First-principles data

HSE06 run on Mg1 O3 Zr1 [R3c] finished: calculated lowest direct bandgap = 6.53 eV, density = 4.75 g cm⁻³, formation energy with respect to competing phases = 42 meV atom⁻¹